Simulation summary

crystal; symmetry; method; mean atomic volume [Å^3/atom]
Al5P2As3; No. 119; r²SCAN; 21.9